{"formula": "ScInN2", "sg": "P3m1", "xc": "SevenNet-0 (machine-learned potential)", "remark": "without LO-TO splitting", "top optical phonon [cm-1]": 552}
{"formula": "rhombohedral BaO3Ti", "case": "+1.6% [0001] uniaxial strain, lateral dimensions fixed", "xc": "GLLB-SC", "remark": "doubtful", "hole mass (harmonic mean over directions) [m_e]": 1.606}
{"formula": "WVGe2Si2", "sg": "P4mm", "xc": "r²SCAN", "density [g/cm³]": 8.704, "mean distance to the nearest neighbour [Å]": 2.585, "lattice constant a [Å]": 3.230, "lattice constant c [Å]": 7.977, "mean distance from the V site to its 10 nearest neighbours [Å]": 2.617}
{"formula": "S4SnTi", "case": "2D form, uniaxially strained by +3% along a shortest lattice vector, transverse dimensions unchanged", "xc": "PBE", "electron affinity [eV]": 6.32}
{"formula": "AlGe2S5Sb", "case": "2D form, both in-plane lattice constants changed by -0.8%", "xc": "PBEsol", "remark": "doubtful", "electron affinity [eV]": 4.22}
{"formula": "CoFe2MnNi8", "sg": "P4/mmm, #123", "case": "uniaxial strain ∥ [001]: -3%", "xc": "PBE", "theoretical band gap [eV]": 0.00}
{"formula": "O6SnSr2Ti", "sg": "C2/m, #12", "xc": "rigid-ion Morse (force field)", "remark": "doubtful", "volume [Å³/atom]": 12.7}
{"formula": "BaPbS2", "sg": "R-3m", "case": "-3% uniaxial strain along [11-20]", "xc": "PBEsol", "mean electron mass [m_e]": 0.26}